First-principles data

We ran r²SCAN on Pt₂Si₃ (P-3m1, trigonal) and found that its density of electronic states g(E) within roughly 0.2 eV on either side of the Fermi level is 0.408 states/eV per atom. When Ir₅Ru₇ (P3m1, trigonal) is calculated with SevenNet-0 (machine-learned potential), the cell volume per atom is 14.3 Å³ per atom. We ran HSE on germanium ditelluride (P4₁2₁2, tetragonal) and found that its ΔEf is 0.01 eV/atom. We ran GGA-PBEsol on CdS₂Se₃Zn₄ (R3m, rhombohedral) (biaxially strained by +2.4% in the (0001) plane) and found that its electron band mass is 0.10 m_e. We ran PBEsol+DMFT on molybdenum monoboride (I4₁/amd, tetragonal) (uniaxially strained by +1% along [001]) and found that its maximum long-time d-shell magnetic moment in the paramagnetic phase is 0.055 Bohr magnetons, its highest instantaneous on-site magnetic moment of the d electrons is 1.718 Bohr magnetons and its quasi-particle mass in units of the bare band mass is 1.082. We ran PET-MAD-S 1.6+D3(BJ) (machine-learned potential) on CdHg₂MgSe₄ (R3m, rhombohedral) and found that its ΔEf is -0.67 eV/atom. We ran HSE on AgAu₆Pt (I4/mmm, tetragonal) and found that its calculated band gap Eg is 0.00 eV. We ran r²SCAN on In7PAs4Sb2 (R3m) (+4.5% biaxial strain in the (10-10) plane) and found that its ε⊥ (normal to the (10-10) plane) is -3.075 %. When NdSH (P4/nmm) is calculated with SevenNet-0 (machine-learned potential), the ΔEf is -1.53 eV/atom. When strontium pyroniobate (Cmc2₁, orthorhombic) (uniaxially strained by -1% along [100]) is calculated with GGA-PBEsol, the electron band mass is 0.95 m_e. When molybdenum triselenide (Cmcm, orthorhombic) is calculated with PBEsol+DMFT, the maximum long-time d-shell magnetic moment in the paramagnetic phase is 0.184 Bohr magnetons, the highest instantaneous on-site magnetic moment of the d electrons is 1.809 Bohr magnetons and the quasi-particle mass in units of the bare band mass is 1.102. We ran r²SCAN on HfZr2CoNi2Al3 (Amm2) and found that its maximum first-shell bond length around aluminum is 3.005 Å. We ran LDA on Al₃Ru₄Ta (P4/mmm, tetragonal) and found that its ΔEf is -0.68 eV/atom. When Ba₂MoO₆Pb (C2/m, monoclinic) is calculated with GGA-PBEsol, the ΔEf is -2.28 eV/atom. We ran GGA-PBEsol on CrF₅Mg (C2/c, monoclinic) (UUDD spin arrangement) and found that its largest local spin magnetic moment μ_spin is 2.781 Bohr magnetons and its relative energy (ferromagnetic start = 0) is 1.873 meV per Cr atom. We ran GGA-PBEsol on Br₃I₃K₂S (Fmm2, orthorhombic) (+2.4% biaxial strain in (001), no Poisson relaxation) (remark: doubtful) and found that its direction-averaged hole mass mh (harmonic mean) is 0.763 m_e.